* ZnAlGaSe₂S₂ [P222]: r2SCAN0 (remark: doubtful: it includes the strain energy of another functional's geometry) excess enthalpy over a mechanical mixture of P-42m ZnGa₂Se₂S₂ and P-42m ZnAl₂Se₂S₂ 1.092 meV atom⁻¹